First-principles data

compound; symmetry; case; method; result
(110)-oriented Zr5FeZn4 surface; P4/mmm, no. 123; 9.2 Å thick film; r²SCAN+rVV10; surface energy σ 2.01 J m-2
(010)-oriented ZrTiN surface; Pmmn, no. 59; 10.3 Å thick film; DFT (r2SCAN); vacuum work function 3.14 eV
MnNi3Se4; P-43m, no. 215; -; MS1; electronic density of states near the Fermi level (within about 0.4 eV) 0.630 states/eV per atom
K2NaI3; Immm; -; DFT (PBEsol); lowest optical phonon frequency at Γ (imaginary shown as negative) 41.07 cm^-1